Simulation summary

[PBEsol] MoW2Sc(001) surface [P4/nmm, No. 129]: surface energy per unit area = 0.86 J m⁻²
[PBEsol] Ga2ReW3C(311) surface [Fd-3m, No. 227]: surface energy per unit area = 2.20 J m⁻²
[r2SCAN] Fe2P-type Mn2P [P-62m], (20-21) surface: surface energy per unit area = 1.47 J m⁻²
[r²SCAN+rVV10] NbS3(10-3) surface [P2_1/m, No. 11] (remark: perhaps lowered by a distortion): surface energy per unit area = 0.37 J m⁻²